DFT results

* Cl⁻ attack on a MoO2(OH)-OMoO2OH cluster representing MoO3 with Mo–O bond rupture in aqueous medium, 3 additional explicit waters, etchant concentration 1 mol/L, via initial coordination of the entering group to the metal: LC-ωPBE-D3(BJ)/SMD//B3LYP-D4 (remark: this method missed its lab check; includes the metal's uptake of water; the metal may hold too few waters; forms with a further bridge, which can be much lower, were left out) Gibbs energy of the reactant complex relative to the separated reactants (25 °C) -12.5 kJ/mol, Gibbs energy of the first transition state relative to the separated reactants (Mo-Cl forms, 25 °C) 22.5 kJ/mol, Gibbs energy of the intermediate relative to the separated reactants (with the bond whole and a new group other than water on the metal, 25 °C) 4.0 kJ/mol, Gibbs energy of the product complex relative to the separated reactants (25 °C) 9.1 kJ/mol
* HF-mediated Si–N bond cleavage in the Si(NH2)2F-NHSiH3 cluster model of SiN_x in water, 1 further explicit water, etchant at 1 mol/L, associative path: ωB97M-V/C-PCM//B3LYP-D4 (remark: this method missed its lab check) Gibbs energy of the reactant complex relative to the separated reactants (25 °C) 25.0 kJ/mol, Gibbs energy of the first transition state relative to the separated reactants (Si-F forms, 25 °C) 38.8 kJ/mol, Gibbs energy of the first intermediate relative to the separated reactants (adduct, 25 °C) -48.7 kJ/mol, Gibbs energy of the second transition state relative to the separated reactants (2 H transfers, 25 °C) 35.3 kJ/mol, Gibbs energy of the second intermediate relative to the separated reactants (adduct, 25 °C) -11.9 kJ/mol, Gibbs energy of the third transition state relative to the separated reactants (Si-N breaks, 25 °C) -12.7 kJ/mol